Simulation summary

Crystal & Space group & Case & Method & Result \\
\hline
Tb2Mo2C3 & C2/m & - & r2SCAN meta-GGA & shear modulus μ 105 GPa; Young's modulus (Y) 259 GPa \\
GdZnSi & P-6m2 & - & r2SCAN meta-GGA & ΔEf -0.69 eV atom⁻¹ \\
CrB-type YSi & - & - & r2SCAN meta-GGA & λ⟨ω²⟩ (r2SCAN, with any SOC correction) 181 meV²; ω_log 22.6 meV \\
Ca2Ni2Rh & Immm & - & r2SCAN meta-GGA & ρph(300 K) along the best-conducting direction (r2SCAN, SOC-corrected where applicable) 9.45 micro-ohm cm \\
CaBe2N2 & I4/mcm & gap: HSE06, wavelength: 589, thickness: 500 & r2SCAN with independent particles and HSE06's gap & spread of the absorption onset energy E_onset between polarisations 0.20 eV; optical absorption coefficient α at 589 nm 0.00 per μm; maximum theoretical power conversion efficiency (PCE) of a solar absorber layer 500 nm thick 0.0 %; IPA optical dielectric constant 4.46; Vd 23.6 \\
orthorhombic NiPt2 & Pnma & - & r2SCAN meta-GGA & intermediate principal plasma energy normalized to the largest 0.91; total solar absorptance of a smooth, flat surface 26 %; luminous transmittance in daylight (200 nm film) 0.00 %; LSPR quality factor −ε′/ε″ (λ = 555 nm) 0.74; R at 555 nm 71 %; difference in reflectivity between polarization directions at a wavelength of 555 nm 5 points \\
Sc5Ge4 & Pnma & (100) surface & r2SCAN meta-GGA & surface energy σ 1.37 J m-2 \\
tetragonal Ti3Tc2Sn & P4/mmm & - & r2SCAN meta-GGA & crystallographic density Dx 7.87 g/cm^3; ΔE vs. competing phases -2 meV atom⁻¹; cohesive energy Ec 5.49 eV atom⁻¹; density of states at the Fermi level 0.29 per eV per atom \\